DFT results

At the PBEsol on rescaled r2SCAN geometries level, a free-standing 1.72 nm diameter [001] nanowire of CuAl2 (I4/mcm) (78 atoms per repeat, as Al52Cu26, 300 K, current along the wire) (remark: not checked against measurements) shows a bulk-normalized conductivity (CRTA, same τ as bulk) of 0.160. According to PBEsol on rescaled r2SCAN geometries, a free-standing (11-20) nanofilm (thickness 0.69 nm) of Os (P63/mmc) (at 300 K, for charge transport in the [0001] direction in a slab of 5 atomic planes) (remark: not checked against measurements) has a bulk-normalized conductivity (CRTA, same τ as bulk) of 0.436.